Calculated properties

Within MACE-MPA-0 (machine-learned potential), Na3Ag3Sb2 (#166) (+2% strain along [0001], no Poisson relaxation) is found to have an energy relative to the unstrained cell of 1.939 meV/atom and a uniaxial stress, positive in tension of 1.123 GPa.
Within DFT-PBEsol, La5C (#166) is found to have an energy of formation of -0.04 eV per atom.
Within MS0, Mo6As5P (#189) is found to have a volume of 15.6 Å³ per atom.
Li2CuAs (F-43m) was studied in DFT-PBEsol, where its hole mass (harmonic mean over directions) equals 0.131 m_e, its shear modulus (Hill average) equals 45.44 GPa, its Young's modulus (Hill average) equals 111.8 GPa, its elastic constant C11 equals 97.24 GPa and its elastic constant C12 equals 54.97 GPa.
CaRuO4 (#88) ((001) biaxial strain, ε = -0.5%) was studied in r2SCAN+rVV10, where its volume equals 12.6 Å³ per atom.
Within DFT (r2SCAN), orthorhombic Cu2GeSe3 ((010) biaxial strain, ε = +0.5%) is found to have a density of states within about 0.2 eV of the Fermi level of 0.134 states/eV per atom, an energy relative to the unstrained cell of 0.431 meV/atom and a mean in-plane stress, positive in tension of 0.629 GPa.
Within hybrid DFT (HSE06), SrSi2-type BaSi2 (uniaxial strain ε = +0.5% along [001]) is found to have a lowest optical phonon at the zone centre (negative if imaginary) of 56.18 cm⁻¹.
MgCd2HgTe4 (#38) was studied in MGGAC, where its hole mass (harmonic mean over directions) equals 0.304 m_e.
Within DFT-PBEsol, NbVW2 (#65) is found to have a bulk modulus of 254 GPa.
TiNiAl2 (#123) was studied in DFT-PBEsol, where its density of states within about 0.2 eV of the Fermi level equals 0.507 states/eV per atom, its mean Fermi velocity equals 3.799 10⁵ m/s, its Drude plasma energy (mean over directions) equals 4.309 eV, its Drude plasma energy (in the basal plane) equals 4.245 eV, its Drude plasma energy (along c) equals 4.433 eV and its resistivity times mean free path, ρλ (mean over directions) equals 12.25 10⁻¹⁶ Ω m².
Within DFT (r2SCAN), Ba3MgO (#221) ((001) biaxial strain, ε = -1%) is found to have a density of 4.312 g/cm³, a mean distance to the nearest neighbour of 3.012 Å, a shortest distance from Ba to its first shell of neighbours of 2.769 Å, a longest distance from Ba to its first shell of neighbours of 2.840 Å and a strain normal to the (001) plane of 1.525 %.
Ti4TaV3Mn2 (#38) was studied in HSE12s, where its computed band gap equals 0.00 eV.
La2InCu (Fm-3m) was studied in hybrid DFT (HSE06) (remark: without LO-TO splitting), where its top optical phonon equals 118 cm⁻¹.
Within DFT (r2SCAN), LuMn2Sb2 (#164) is found to have a transverse speed of sound in a polycrystal of 1.981 km/s and an elastic Debye temperature of 228.5 K.
Within DFT (LDA), MgIrGa (I4mm) (+2% biaxial strain in the (001) plane) is found to have a lowest optical phonon at the zone centre (negative if imaginary) of 162.4 cm⁻¹.
Within DFT (LDA), Hf2Si3C4Ge (R3m) (at 6 GPa) is found to have a computed band gap of 0.00 eV.
Hf2TiSe6 (#148) was studied in DFT (LDA), where its volume equals 22.1 Å³ per atom.
TiAu2 (#10) was studied in rev-vdW-DF2, where its density of states within about 0.4 eV of the Fermi level equals 0.981 states/eV per atom, its spin polarisation near the Fermi level equals 19.25 % and its largest spin moment on one atom equals 0.947 μB.
CoPS (#31) was studied in hybrid DFT (HSE06), where its lowest optical phonon at the zone centre (negative if imaginary) equals 204.9 cm⁻¹.
Within HISS, PtAgCuAl3 (Pmm2) is found to have a volume of 17.3 Å³ per atom.
ScHf2Rh3 (#123) was studied in DFT (r2SCAN), where its density of states within about 0.2 eV of the Fermi level equals 0.740 states/eV per atom, its Drude plasma energy (mean over directions) equals 5.622 eV, its Drude plasma energy (in the basal plane) equals 5.119 eV, its Drude plasma energy (along c) equals 6.513 eV, its resistivity times mean free path, ρλ (mean over directions) equals 8.682 10⁻¹⁶ Ω m² and its resistivity times mean free path, ρλ (in the basal plane) equals 9.453 10⁻¹⁶ Ω m².
La2InGe (#123) was studied in hybrid DFT (HSE06) (remark: doubtful: it includes the strain energy of another functional's geometry), where its energy of formation equals -0.71 eV per atom.
Within DFT (r2SCAN), Al3NP2 (#115) (uniaxial strain ε = +1.5% along [001]) is found to have a mean transverse strain of -0.479 %.
Na2LaBiTeS3 (#6) (uniaxial strain ε = +0.5% along [001]) was studied in DFT (r2SCAN), where its static permittivity equals 26.6.